Simulation summary

Task: estimate the r²SCAN result for ScNb3O6 in P6_3/mcm.
Answer: volumetric mass density 5.87 g/cm³, energy relative to competing phases -46 meV/atom and cohesive energy 6.99 eV/atom

Q: What does r²SCAN give for Pb12O17 in P2/m?
A: The volumetric mass density is 8.92 g/cm³, the energy relative to competing phases is 11 meV/atom and the cohesive energy is 3.95 eV/atom.